DFT results

Crystal	Space group	Method	Remark	Mixing enthalpy with respect to I4̄3m Tl₃SbS₄ and I4̄3m In₃SbS₄ [meV/atom]
TlIn₂SbS₄	I4̄2m	DFT (PBE)	doubtful: the cell and its end members may not have kept one structure	0.761